Computed values

Crystal, Space group, Case, Theory, Remark, Result
GeSc2Se6Si, "R3, rhombohedral", -, rVV10, without LO-TO splitting, highest phonon wavenumber at q = 0 (without LO–TO splitting) 428 cm-1
CaPtNiGa2, I-4m2, -, AM05, -, E_form -0.61 eV atom⁻¹
STi2, "P63/mmc, hexagonal", -, PET-OMAD-S (machine-learned potential), -, E_form -1.09 eV atom⁻¹
Ag2CuGeS4, "I-4, tetragonal", -, DFT-PBEsol, -, single-crystal elastic constant C33 86.67 GPa; single-crystal elastic constant C44 25.49 GPa; ν_H 0.386; v_L (polycrystal) 4.517 km/s; polycrystalline transverse sound velocity 1.945 km/s; θ_D^el 240.5 K
AlCuPt2, "P4/mmm, tetragonal", -, vdW-DF-cx, -, DOS near E_F (about ±0.4 eV) 0.213 states/eV per atom
AgCl6Cs2Ir, "Fm-3m, cubic", -, DFT-HSE06, -, volume per atom 27.3 A^3/atom
Co2PtNi2, C2/m, -, PBEsol+SOC, -, magnetic moment 0.99 μB per atom
Mo2SSe2Te, R3m, +2.4% biaxial strain in the (0001) plane, HSE06+D3(BJ), -, calculated E_g 0.36 eV
Li3Zn, "P-6m2, hexagonal", -, DFT-r2SCAN, -, product of resistivity and electron mean free path in the ab plane 8.581 10⁻¹⁶ Ω m²; c-axis resistivity–mean free path product 12.05 10⁻¹⁶ Ω m²
Au3Ca2Pt, "R-3m, rhombohedral", -, DFT-PBEsol, -, product of resistivity and electron mean free path in the ab plane 14.36 10⁻¹⁶ Ω m²; c-axis resistivity–mean free path product 21.83 10⁻¹⁶ Ω m²; ν_H 0.331; v_L (polycrystal) 3.729 km/s; polycrystalline transverse sound velocity 1.874 km/s; θ_D^el 230.9 K
Ga2LaMg, "P4/mmm, tetragonal", -, optB88-vdW, without LO-TO splitting, highest phonon wavenumber at q = 0 (without LO–TO splitting) 223 cm-1
V4ZnAlC2, P-6m2, -, DFT-r2SCAN, -, "ρ_ab (phonon-limited, 300 K) 38.84 uOhm cm; 300 K lattice-scattering resistivity along c 91.82 uOhm cm; electron mean free path λ (300 K) 3.871 nm"